The (100) facet of GaMgNO (No. 29) (8.4 Å film) was studied in SOGGA, where its CBM depth below vacuum equals 3.34 eV.

The (100) facet of SnNbHf (No. 139) (4.0 Å film) was studied in rMS-RPBEl, where its electron work function equals 3.92 eV.

SnAg₆Au₅ (No. 71) was studied in DFT-LDA, where its density of states within about 0.4 eV of the Fermi energy equals 0.284 states/eV per atom.

The neutral Ti self-interstitial (Tiᵢ) in Pt₅TiP (No. 123) (28-atom cell) was studied in r2SCAN meta-GGA, where its largest host-atom relaxation distance equals 0.104 Å.

Within vdW-DF-cx, a neutral Mg antisite on the Pt site (Mg_Pt) (next to 4 Al and 8 Pt) in AlPt₆Mg (No. 123) (32-atom cell) is found to have a density of states within about 0.4 eV of the Fermi energy of 0.637 states/eV per atom.

Ba2InSe4 (P21/m) was studied in PET-OMAD-S (machine-learned potential), where its bulk modulus K equals 31 GPa.

Substitutional Ge on the W site (Ge_W) in Al₁₂W (No. 204) (1 in 4) was studied in r2SCAN meta-GGA, where its ΔE_sub equals 2.65 eV.

The (010) facet of GaNi₂P (No. 14) (8.4 Å film) was studied in HSE06 hybrid DFT, where its calculated energy band gap equals 0.00 eV.